DFT results

compound & space group & functional & result \\
\hline
triclinic BiV$_{2}$O$_{6}$ & P-1 & r2SCAN+U & n(O 2p) per atom summed over filled states 4.9; oxygen 2p band centre (filled states only, valence band top at zero) -4.15 eV \\
monoclinic Cs$_{6}$AuH$_{3}$F$_{2}$ & C2/m & r2SCAN+rVV10 shifted to the HSE06 gap & principal index of refraction at λ = 589 nm with vibration direction 43° from c 1.88; principal refractive index at 589 nm (30° from a) 1.88; index of refraction along b at a wavelength of 589 nm 1.91 \\
tetragonal Fr$_{2}$AgF$_{6}$ & I4/mmm & r²SCAN & V/N 22 A^3/atom \\
orthorhombic TlCuZrTe$_{2}$Se & Cmcm & r2SCAN+rVV10 & V/N 26 A^3/atom \\
monoclinic AgCrTiS$_{4}$ & Cm & r²SCAN & electron effective mass along b 0.36 m_0; electron m* at 22° relative to [101] 0.88 m_0; m$_{e}$* (22° from [001]) 17 m_0 \\
RbNaPdF6 & No. 149 & r²SCAN & effective mass of electrons 25.00 m_0 \\
monoclinic TlScSnTe$_{3}$ & P2$_{1}$/m & r2SCAN+rVV10 & NN Sc–Te separation 2.89 angstrom; NN Sn–Te separation 2.89 angstrom; NN Tl–Te separation 3.31 angstrom \\
orthorhombic YPtGeSi & Cmcm & r²SCAN & bulk modulus B 123 GPa \\
monoclinic NaAgBr$_{4}$ & P2$_{1}$/c & r2SCAN+rVV10 & m$_{e}$* (17° from c*) 0.64 m_0; effective mass m$_{n}$* for electrons 17° away from the a axis 0.97 m_0; electron effective mass along b 3.1 m_0 \\
monoclinic Rh$_{4}$Ge$_{3}$Sb & Pm & r²SCAN & plasma energy ħω_p 3.59 eV; root-mean-square Fermi velocity 5.00 ×10⁵ m/s; bulk resistivity × electron mean free path 21.2 ×10⁻¹⁶ Ω m²; lowest Drude plasma frequency 1.81 eV; largest principal plasma frequency 5.27 eV; ρλ product along the best axis 10.9 ×10⁻¹⁶ Ω m² \\
C6H4IN3 & P21/c & r2SCAN+rVV10 & energy above hull (E$_{hull}$) 394 meV atom⁻¹; cohesive energy of the solid 4.93 eV per atom; ρ$_{calc}$ 2.48 g/cm3; formation energy with SOC 0.174 eV per atom \\
orthorhombic PbYb$_{2}$S$_{4}$ & Pnma & r2SCAN+rVV10 & average atomic basin volume of lead from Bader analysis 26.2 Å³; average atomic basin volume of ytterbium from Bader analysis 15.4 Å³; average atomic basin volume of sulfur from Bader analysis 28.2 Å³ \\